Computed values

MoOCl3 adsorbate on the silicon-terminated (110) face of Mo3Si already covered by 17.7 additional silicon atoms per square nanometer, slab cell with a surface area of 1.35 nm² by rev-vdW-DF2 (remark: the surface itself rearranges; an adsorbed state may be short-lived; the search may have missed a lower arrangement of the layer) -> nearest surface Si distance from adsorbate Mo 2.52 angstrom, nearest surface Si distance from adsorbate Cl 2.21 angstrom, nearest surface Si distance from adsorbate O 1.73 angstrom, max. Mo-Cl bond length (adsorbate) 2.74 angstrom, Mo–O bond length in the adsorbate 2.21 angstrom